Calculated properties

compound, symmetry, system, functional, N(E) within ~0.2 eV of E_F [states/eV per atom], spin polarization near the Fermi level [%], largest atomic spin magnetic moment [μ_B]
Ag₂Ni, No. 12, at 16 GPa, r²SCAN, 0.546, -38.15, 0.413